TaGe2 [P6222], at 10 GPa; HSE12s; N(E) within ~0.2 eV of E$_F$: 0.307 states/eV per atom
AlPS$_2$Se$_2$ [No. 1]; LDA; calculated lowest direct bandgap: 1.972 eV
hexagonal boron nitride, under 2 GPa; r2SCAN+rVV10; volume change: -4.150 %
Cs2SrRuO6 [Fm-3m]; HSEsol; calculated E$_g$: 1.5 eV